HSE06 on r²SCAN+rVV10 geometries gives an unsupported 7-cation-layer ZrO₂ (100) slab cleaved from the monoclinic P21/c phase (clean surface) (remark: not checked against measurements; the k-mesh can miss a band edge) an electron affinity (from the bulk band edge, face with the higher vacuum level) of 3.29 eV and an electron affinity (from the bulk band edge, face with the lower vacuum level) of 2.98 eV.

r²SCAN+rVV10 gives a substrate-free HfO₂ film with a thickness of 8 cation layers, cut parallel to the (101) plane of the polar Pca21 crystal (polar axis along c, 1 O per surface replaced by 2 F each, per 36 Å² cell) (remark: not checked against measurements; it may have no barrier to the lower form; only metastable; the k-mesh can miss a band edge) an electron affinity (from the bulk band edge, polarization's positive face) of 2.53 eV and an electron affinity (from the bulk band edge, polarization's negative face) of 4.87 eV.

r²SCAN+rVV10 gives a substrate-free Hf₀.₅Zr₀.₅O₂ film with a thickness of 8 cation layers, cut parallel to the (110) plane of the polar Pca21 crystal (polar axis [001], Hf planes alternating with Zr planes, O → 2 F substitution at a coverage of 2 per 37 Å² on each surface) (remark: not checked against measurements; the k-mesh can miss a band edge) an electron affinity (from the bulk band edge, mean of both faces) of 5.06 eV.